formula; space group; case; method; remark; result
3C-SiC; F-43m, cubic; Au_Si, 3C polytype, charge +1, spin 1, about C1 symmetry, nucleus: Si with 4 C at 1.87 to 1.88 Å, 1.87 Å from the atom with the most spin; r2SCAN on HSE06 geometries; "the ground state is unsure; the isotropic part lacks core polarization"; "isotropic ²⁹Si hyperfine parameter A_iso 10.0 MHz; b(²⁹Si) (A∥ = a + 2b) 0.21 MHz"
zinc-blende CdTe; F-43m; Mo on Cd's site, net spin 2 μB at charge +2 and 3 μB at charge +1; HISS; this method missed its lab check; "(+2/+1) CTL above the VBM 0.32 eV; (+2/+1) CTL below the CBM 1.53 eV"
Os monomer on monolayer MoSe2; -; -; transition-state theory on rev-vdW-DF2 with r2SCAN+rVV10's prefactor; "the same calculation in r2SCAN+rVV10 missed its lab check on barriers; the adatom is metastable, as it's lower once it enters or rearranges the surface; assumes that the spin changes freely along the path"; "site-to-site jump frequency per path along the easiest direction at 25 °C 2.1e-12 s⁻¹; site-to-site jump frequency per path along the easiest direction at 100 °C 2.2e-07 s⁻¹; site-to-site jump frequency per path along the easiest direction at 250 °C 0.11 s⁻¹; site-to-site jump frequency per path along the easiest direction at 400 °C 170 s⁻¹"
a-In-Ga-O (cation ratio In:Ga = 2:1); -; "O atom (neighbours Ga at 1.84 Å (which has 4 O), In at 2.19 Å (5 O), In at 2.44 Å (5 O), In at 2.44 Å (6 O); 2.33 Å from the defect) at an O vacancy (charge 0; the missing O was bonded to 2 In and 2 Ga; nearest metals Ga at 1.6 Å, In at 2.1 Å, Ga at 2.2 Å, In at 2.4 Å and Ga at 3.4 Å)"; LAK ΔSCF on r2SCAN geometries; "not checked against measurements; a learned potential made the glass; the structure isn't a minimum in HSE06"; ΔBE(O 1s) relative to the O mean in the defect-free film -0.08 eV
amorphous In-Ga oxide (In:Ga = 1:1); -; "O atom (neighbours Ga at 2.00 Å (which has 4 O), In at 2.15 Å (5 O), In at 2.24 Å (6 O), In at 2.39 Å (6 O); 2.19 Å from the defect) at an O vacancy (charge +2; the missing O was bonded to 1 In and 3 Ga; nearest metals Ga at 2.2 Å, Ga at 2.3 Å, Ga at 2.3 Å, In at 2.7 Å and Ga at 3.0 Å)"; LAK on r2SCAN geometries; "such values missed their lab check; a learned potential made the glass"; "¹⁷O quadrupolar coupling constant C_Q -1.76 MHz; asymmetry η_Q of the quadrupole coupling tensor 0.56"
adsorbate-free Al(111) surface; -; ordered monolayer of the alcohol C10H5F17O (R-OH → RO* + ½ H2, R = 1H,1H,2H,2H-perfluorodecyl), grafting density 2.9 molecules/nm², 1 per simulation cell; rev-vdW-DF2; "not checked against measurements; a thicker slab binds a little more weakly"; "SAM formation energy per molecule vs the unfunctionalized surface and gas-phase precursor (negative if exothermic) -1.72 eV; grafting energy per unit area from the vapour onto the ungrafted surface (negative = favourable) -5.0 eV/nm²"
MgO; Fm-3m; Tc on Mg's site, net spin 3 μB at charge +2 and 2 μB at charge +1; HSE06; such values missed their lab check; free-to-bound emission linewidth at 0 K (hole capture in charge state +1) 0.72 eV
IrO2; P42/mnm, tetragonal; Ag_Ir; PBEsol on r2SCAN geometries; not checked against measurements; solution energy of Ag relative to bulk Ag and bulk Ir 2.69 eV
reaction Ru(chd)(CO)3* → Ru(chd)(CO)2* + CO* on Al-terminated RuAl(100) precovered with 22.3 Ru per nm²; -; 1.61 nm² cell, chd: 1,3-cyclohexadiene; RPBE//rev-vdW-DF2; "the surface itself rearranges; may include the slab's own magnetism; the layer rearranges into a higher form than its reference, and a lower one may exist; an adsorbate's ring lies on the surface, and has nearly left its metal; it may split as it lands; the barrier may be too high, as the path starts above the reactants' lowest state; the search may have missed a lower arrangement of the layer"; forward barrier E_a,fwd, referenced to the adsorbed reactant 0.22 eV
zincblende GaP; F-43m, cubic; Hf_Ga, charge -1, spin 1, about C3v symmetry, nucleus: P with 3 Ga at 2.34 Å and 1 Hf at 2.48 Å, 2.48 Å from the atom with the most spin, mean of 3 alike; HSE06; -; "Voronoi spin population of the atom 0.077 electrons; N_s↑ − N_s↓ in the atom's PAW sphere -0.005 electrons; N_p↑ − N_p↓ in the atom's PAW sphere -0.022 electrons; d contribution to the site's PAW-sphere spin magnetisation 0.020 electrons"
initially bare TiN(100) surface with N replaced by 2 O (2.8 per nm²); -; recoil ejection of O from the surface, T = 0 K, cell area A = 0.71 nm², outward recoil ⊥ surface, outermost O bound to 1 surface Ti; r2SCAN molecular dynamics; "not checked against measurements; from the kinematics of one elastic head-on hit from behind, so not a sputtering threshold"; "minimum He ion energy needed to transfer the threshold recoil energy 13.0 eV; minimum Ne ion energy needed to transfer the threshold recoil energy 8.44 eV; minimum Ar ion energy needed to transfer the threshold recoil energy 10.2 eV; minimum Kr ion energy needed to transfer the threshold recoil energy 15.5 eV; minimum Xe ion energy needed to transfer the threshold recoil energy 21.5 eV; lowest primary electron energy able to impart the threshold recoil 57.5 keV"
amorphous In-Ga-Zn oxide (In:Ga:Zn = 5:1:3); -; "Zn atom (neighbours O at 1.99, 2.07, 2.21 and 2.22 Å; H at 1.67 Å; nearest metal Zn at 3.06 Å; 1.67 Å from the defect) at an O vacancy holding one H (charge -1; as H on metal; the missing O was bonded to 2 In, 1 Ga and 1 Zn; nearest metals Ga at 1.8 Å, In at 2.1 Å, In at 2.2 Å, Zn at 2.2 Å and In at 3.5 Å)"; r2SCAN; "not checked against measurements; a learned potential made the glass; it may ionize in a larger cell; metals trap two of the electrons, and in HSE06 such forms are almost never as stable as charge +1; without the cell's charged background, about 0.2 eV higher per unit of positive charge; with the core hole its sign may differ"; "Zn 1s binding energy shift without final-state effects, relative to the Zn average in the defect-free film -0.02 eV; initial-state Zn 1s core-level binding energy shift relative to the same atom in the defect-free structure -0.06 eV"